DFT results

formula; space group; case; functional; work function Φ [eV]
SrScSn; P4/nmm; (100) surface, 7.2 Å film; HSE06 hybrid DFT; 3.1
Ti2ZnO; Cmcm; (001) surface, 4.1 Å film; r2SCAN meta-GGA; 3.5
AuCu2SiS4; I-42m; (100) surface, 13.4 Å film; r2SCAN-L; 6.1
Ga2 Ru2 V3; R-3m; (10-11) face, 7.2 Å film; DFT (PBEsol); 4.6
Ti3W4; R-3m; (0001) surface, 19.0 Å film; HSE06 hybrid DFT; 4.4
Nb2 Pd1 Te6; C2/m; free-standing 2D crystal, 1 layer; r2SCAN+D3(BJ); 4.8
N2 Nb1 Y1; P6_3/mmc; (11-20) face, 6.3 Å film; DFT (PBEsol); 3.1
Co1 Ir1 Ru2; P-6m2; (11-20) face, 4.0 Å film; r2SCAN meta-GGA; 4.6
C4 Ni1 Sc3; Immm; (100) face, 3.4 Å film; r2SCAN+rVV10; 3.2
BaMo3Te3; P63/m; (0001) surface, 6.8 Å film; DFT (PBEsol); 3.3
VCoSi; P63mc; (11-20) surface, 3.9 Å film; DFT (PBEsol); 4.8
V7Pt; I4/mmm; (100) surface, 6.3 Å film; r2SCAN+SOC; 4.8